amorphous Si3N4 with 4.3 NH2 and 4.3 NH per nm², reaction N-H* + MoCl5 → N-MoCl4* + HCl at a full inhibitor layer of 1,2-ethanedithiol (bound by ethanedithiol + NH2* → C2H5S2* + NH3; 3.4 per nm²), less one molecule per cell,, 1.16 nm² cell
functional: r2SCAN+rVV10
remark: an unconfirmed saddle; one patch of a glass that a learned potential made; the reference layer relaxed to a lower form; the slab has a lower form
reacting Mo-N distance at the transition state (shorter of two): 2.19 Å
reacting Mo-N distance at the transition state (longer of two): 2.37 Å
reacting N-H distance at the transition state: 1.04 Å
reacting Mo-Cl distance at the transition state: 3.48 Å
reacting H-Cl distance at the transition state: 2.24 Å

bare W(110) surface, reaction [C4H12NSi]* + Mo(NtBu)2(NMe2)2 → NMe2* + [C4H12NSi]Mo(NtBu)2(NMe2)* (Mo(NtBu)2(NMe2)2 = bis(tert-butylimido)bis(dimethylamido)molybdenum) at a full inhibitor layer of bis(dimethylamino)dimethylsilane (bound by SiMe2(NMe2)2 → SiC4H12N* + C2H6N*; 1.3 per nm²), in-plane cell area 1.48 nm²
functional: r2SCAN+rVV10
reacting Mo-N distance at the transition state (shorter of two): 2.38 Å
reacting Mo-N distance at the transition state (longer of two): 2.71 Å
reacting N-W distance at the transition state: 2.61 Å

bare Mo(110), reaction Mo(NtBu)2(NMe2)2 → Mo(NtBu)2(NMe2)* + NMe2* (Mo(NtBu)2(NMe2)2 = bis(tert-butylimido)bis(dimethylamido)molybdenum) at a full inhibitor layer of ethanol (bound by EtOH → C2H5O* + ½ H2; 5.9 per nm²), 1.54 nm² cell
functional: r2SCAN+rVV10
remark: an unconfirmed saddle; its electronic state is in doubt; the inhibitors move aside, over an unknown barrier
reacting Mo-N distance at the transition state (shorter of two): 2.15 Å
reacting Mo-N distance at the transition state (longer of two): 2.89 Å

non-crystalline SiO2 with 4.1 surface OH groups per square nanometer, reaction [C4H12NSi]* + Mo(CO)6 → [C4H12NSi]Mo(CO)5* + CO at a full inhibitor layer of bis(dimethylamino)dimethylsilane (bound by SiMe2(NMe2)2 + H* → SiC4H12N* + C2H7N; 2.1 per nm²), less one molecule per cell,, in-plane cell area 1.45 nm²
functional: r2SCAN+rVV10
remark: an unconfirmed saddle; one patch of a glass that a learned potential made; the reference layer relaxed to a lower form; the slab has a lower form
reacting Mo-N distance at the transition state: 3.09 Å
reacting Mo-C distance at the transition state: 2.97 Å